At the DFT-r2SCAN level, a (101)-oriented Sr₃Ti₂O₆ surface (I4/mmm) shows a surface energy of 1.01 J/m2.

At the r2SCAN+rVV10 level, the (10-11) surface of GeI3 (R-3) shows a surface energy of 0.11 J/m2.

At the DFT-r2SCAN level, a (112̄0)-oriented Cu₄SnP₁₀ surface (R3m) shows a surface energy of 0.87 J/m2.

According to DFT-r2SCAN, the (11-20) surface of Fe6CoGe (R3m) has a surface energy of 2.21 J/m2.

At the DFT-r2SCAN level, a (111̄)-oriented IrSb₂ surface (P2₁/c) shows a surface energy of 1.28 J/m2.

At the DFT-r2SCAN level, a (211)-oriented Sc₂WO₆ surface (P4₂/mnm) shows a surface energy of 1.23 J/m2.

At the r2SCAN+rVV10 level, a (011̄2)-oriented NbVF₆ surface (R3̄) shows a surface energy of 0.58 J/m2.

According to r2SCAN+rVV10, a (0001)-oriented Pt₂Te₃ surface (R3̄m) has a surface energy of 0.25 J/m2.

According to r2SCAN+rVV10, the (0001) surface of Zr2N2S (P63/mmc) has a surface energy of 1.43 J/m2.

According to DFT-r2SCAN, the (210) surface of epsilon-FeSi (P213) has a surface energy of 2.30 J/m2.

At the DFT-r2SCAN level, a (100)-oriented Zn₂CrN₃ surface (Cmc2₁) shows a surface energy of 1.22 J/m2.

At the r2SCAN+rVV10 level, a (203̄)-oriented SnI₂Cl₂ surface (C2/c) shows a surface energy of 0.11 J/m2.

According to DFT-r2SCAN, a (101̄2)-oriented BaLa₈CoSi₆O₂₆ surface (P3) has a surface energy of 1.00 J/m2.

At the DFT-r2SCAN level, a (110)-oriented Zr₂Co₂In surface (P4/mbm) shows a surface energy of 1.87 J/m2.

At the DFT-r2SCAN level, a (101)-oriented LiMnH₃ surface (Pmmn) shows a surface energy of 0.57 J/m2.

At the DFT-r2SCAN level, the (301) surface of MgP2 (Pna21) (remark: may be polar) shows a surface energy of 0.74 J/m2.

According to DFT-r2SCAN, a (111)-oriented Rb₂Mg₂S₃ surface (C2/m) has a surface energy of 0.32 J/m2.

At the r2SCAN+rVV10 level, a (423̄)-oriented TlSeS surface (C2) shows a surface energy of 0.35 J/m2.

According to r2SCAN+rVV10, a (110)-oriented Ag₂BeSnSe₄ surface (I4̄2m) (remark: may be polar) has a surface energy of 0.50 J/m2.

At the DFT-r2SCAN level, a (201)-oriented BaAu₃Sb surface (P4/nmm) shows a surface energy of 0.45 J/m2.

At the DFT-r2SCAN level, the (011) surface of CsBaPO4 (P21/m) shows a surface energy of 0.31 J/m2.

According to DFT-r2SCAN, a (100)-oriented Y₅Au₂ surface (C2/c) has a surface energy of 1.19 J/m2.

According to DFT-r2SCAN, a (110)-oriented C₂H₆TeI₂ surface (C2/c) has a surface energy of 0.03 J/m2.

At the DFT-r2SCAN level, a (105)-oriented ordered Mg₀.₂₅Zn₀.₇₅O surface (I4/mmm) shows a surface energy of 1.22 J/m2.